First-principles data

With r2SCAN with HSE06 band edges, we obtain for O vacancy in CaMgSi2O6 [C2/c] (site 8f at 0.13 0.1 0.69, in the growth that favours it most) (remark: further charges may be stable) a formation energy E_f of the defect with charge +2 for a Fermi level at the top of the valence band of -5.51 eV, a formation energy E_f of the defect with charge +1 for a Fermi level at the top of the valence band of -1.64 eV and a formation energy E_f of the defect with charge 0 for a Fermi level at the top of the valence band of 1.85 eV.
Calculations on the (100) surface of La₆P₂Te₃S [C2/m] (La termination above TeS and, on the other side, La termination above PTe, La, La and PTe) with r2SCAN+rVV10 yield a mean surface excess energy per unit area of 0.71 J/m^2 and an isotropic part of the mean tensile surface stress of 1.0 N/m.
With HSE06 hybrid DFT, we obtain for the (0001) surface of SnGeTe₂ [R3̄m] (a half-occupied layer of Ge termination above Te, from the bulk band edges) an electron affinity (EA) of 3.82 eV.
Calculations on the (100) surface of MnS₂O₈ [C2/m] (O termination above S, O and 2 O) with r2SCAN+U+rVV10 yield a surface energy γ of 0.16 J/m^2.
Calculations on an O vacancy (VO) in Nb₃LiO₈ [Cmcm] (site 4c at 0 0.92 0.25) with r2SCAN with HSE06 band edges (remark: further charges may be stable) yield a number of singly occupied orbitals in the +2 charge state of 0.00, a number of singly occupied orbitals in the +1 charge state of 1 and a number of singly occupied orbitals in the 0 charge state of 0.00.
With r2SCAN with HSE06 band edges, we obtain for UO₂Cl₂ [Pnma] (remark: only lower bounds) a p-type Fermi-level pinning energy relative to the valence band maximum of 0.83 eV.
Calculations on the (001) surface of Ba2Zn2B6O13 [P-1] (ending in O over Zn) with r2SCAN meta-GGA yield a surface energy γ of 0.44 J/m^2.
Calculations on a neutral Sn vacancy (VSn) in SnGe₃O₈ [Immm] (Sn-rich) with r2SCAN meta-GGA yield an E_f of 11.38 eV.
With r2SCAN meta-GGA, we obtain for the (001) surface of SrZnTi2O6 [C2/c] (ending in half a plane of O over half a plane of O, Ti, O, SrZn, O, Ti, 2 O, 2 O and Ti) a surface energy γ of 0.84 J/m^2.
With r2SCAN meta-GGA, we obtain for the (001) surface of UOSe [P4/nmm] (ending in Se over U) a surface energy γ of 0.28 J/m^2.
With r2SCAN with HSE06 band edges, we obtain for Cr on the Ti site (CrTi) in monoclinic TiBa₂O₄ (remark: Its formation energy is below zero at every Fermi level, so either the crystal takes up this defect in bulk, or a competing phase that would limit it isn't listed) a transition level ε(−/2−) measured from the VBM of 5.11 eV, a transition level ε(−/2−) measured down from the CBM of 0.63 eV, a transition level ε(2−/4−) measured from the VBM of 5.43 eV and a transition level ε(2−/4−) measured down from the CBM of 0.31 eV.
Calculations on As on the Si site (AsSi) in La₂Si₂O₇ [C2/m] (in the growth that favours it most) with r2SCAN with HSE06 band edges yield a formation energy E_f of the defect with charge +1 for a Fermi level at the top of the valence band of -2.04 eV, a formation energy E_f of the defect with charge 0 for a Fermi level at the top of the valence band of 1.82 eV, a formation energy E_f of the defect with charge -1 for a Fermi level at the top of the valence band of 4.84 eV, a formation energy E_f of the defect with charge -2 for a Fermi level at the top of the valence band of 10.66 eV and a formation energy E_f of the defect with charge -3 for a Fermi level at the top of the valence band of 15.47 eV.
With r2SCAN with HSE06 band edges, we obtain for Si on the Ga site (SiGa) in AlGaCu₂Se₂S₂ [C2] (remark: further charges may be stable) a transition level ε(+/−) measured from the VBM of 1.92 eV and a transition level ε(+/−) measured down from the CBM of 0.25 eV.
With HSE06 hybrid DFT, we obtain for the (0001) surface of α-BaB₂O₄ (Ba termination above B₃O₆, from the bulk band edges) an electron affinity (EA) of 0.24 eV.
Calculations on Ga2ZrI6 [R-3] with r2SCAN+rVV10 yield an energy above the convex hull of 12 meV/atom, a cohesive energy (E_coh) of 3.05 eV per atom, a ρ_calc of 4.87 g/cm^3 and a formation energy per atom including spin-orbit coupling of -0.728 eV per atom.
Calculations on an Y-on-Ta antisite defect (YTa) in TaY₃O₇ [C222₁] with HSE06 hybrid DFT yield a transition level ε(0/−) measured from the VBM of 0.89 eV, a transition level ε(0/−) measured down from the CBM of 4.26 eV, a transition level ε(−/2−) measured from the VBM of 0.94 eV and a transition level ε(−/2−) measured down from the CBM of 4.21 eV.